Calculated properties

When Al_Cd in AgCdInSe3 (space group Cm) (1 in 6) is calculated with HSE06 (remark: doubtful), the substitutional energy is 0.26 eV.
When H_i[0] in LaInF6 (space group Fm-3m) (32-atom cell) is calculated with PBEsol, the theoretical largest Eg near the Fermi energy is 4.185 eV and the theoretical energy separation between the highest filled and lowest empty states is 4.185 eV.